| Compound | Space group | experiment | Method | Result |
|---|---|---|---|---|
| Ba2CrRuO6 | Fm-3m | - | r2SCAN meta-GGA | density 6.93 g/cm3; cohesive energy E<sub>c</sub> 5.47 eV per atom |
| W-Cr-Cu compound W<sub>2</sub>CrCu<sub>3</sub> | P6<sub>3</sub>/mmc | - | r2SCAN meta-GGA | density 13.06 g/cm3; energy above the convex hull of competing phases 324 meV per atom; cohesive energy E<sub>c</sub> 4.86 eV per atom; D(E<sub>F</sub>) 0.58 per eV per atom |
| lanthanum scandium silicide (La<sub>2</sub>ScSi) | I4/mmm | - | r2SCAN meta-GGA | density 4.90 g/cm3; energy above the convex hull of competing phases 26 meV per atom; cohesive energy E<sub>c</sub> 4.64 eV per atom; D(E<sub>F</sub>) 0.85 per eV per atom |
| SiF<sub>4</sub> | I-43m | density = 2.18 g/cm³ | r2SCAN+rVV10 | density 2.40 g/cm3; energy above the convex hull of competing phases -3327 meV per atom; cohesive energy E<sub>c</sub> 5.07 eV per atom |